Compound & Space group & Method & D$_{calc}$ [g/cm3] & Average distance from each atom to its closest neighbor [Å] & a-axis length [Å] & b-axis lattice constant [Å] & c-axis lattice parameter [Å] & Conventional unit cell angle β [deg] \\
\hline
HfSn3O8 & Pm & DFT (PBEsol) & 6.628 & 2.055 & 3.981 & 3.981 & 10.47 & 90.14 \\